First-principles data

compound; symmetry; functional; remark; computed energy difference ΔE (absorption onset minus band gap) [eV]; lowest photon energy with direct absorption coefficient α_dir ≥ 10 μm⁻¹ [eV]; 589 nm absorption coefficient due to k-conserving transitions [per μm]; maximum theoretical PV efficiency for a 0.5-micrometer-thick absorber (direct absorption only) [%]
C14H6N4O7; P2_1, No. 4; r2SCAN+rVV10 shifted to the HSE06 gap; -; 0.00; 3.41; 0.00; 11.4
CuBiOS; P4/nmm, No. 129; r2SCAN shifted to the HSE06 gap with spin–orbit coupling; -; 0.15; 1.84; 26; 27.6
CaCsSb; P4/nmm, No. 129; r2SCAN+rVV10 shifted to the HSE06 gap; -; 0.20; 2.70; 0.00; 10.6
K4AgCl6; P4/mnc; r2SCAN+rVV10 shifted to the HSE06 gap; -; 0.24; 1.48; 0.53; 21.0
Ca3Fe2Re2O12; P1; r2SCAN+U shifted to the HSE06 gap; -; 0.13; 1.16; 0.47; 24.2
CdTmCsTe3; Cmcm, No. 63; r2SCAN+rVV10 shifted to the HSE06 gap; 4f levels left out; 0.17; 3.06; 0.00; 12.7
Zn2SiTe4; I-42m, No. 121; r2SCAN+rVV10 shifted to the HSE06 gap; -; 0.61; 2.65; 0.00; 8.9
K3NdHo2Te6; C2/m; r2SCAN+rVV10 shifted to the HSE06 gap; 4f levels left out; 0.91; 2.91; 0.00; 4.5
C7H8CuN4S2; P-1, No. 2; r2SCAN+rVV10 shifted to the HSE06 gap; -; 0.05; 2.98; 0.00; 15.1
KCuPaSe3; Cmcm; r2SCAN+rVV10 shifted to the HSE06 gap; -; 0.09; 3.72; 0.00; 16.0
C14H12ClCuN2O4; C2/c, No. 15; r2SCAN+rVV10 shifted to the HSE06 gap; -; 0.21; 3.23; 0.00; 10.0
4H-SnSe2; P6_3mc, No. 186; r2SCAN+rVV10 shifted to the HSE06 gap; -; 0.69; 2.19; 7.1; 16.4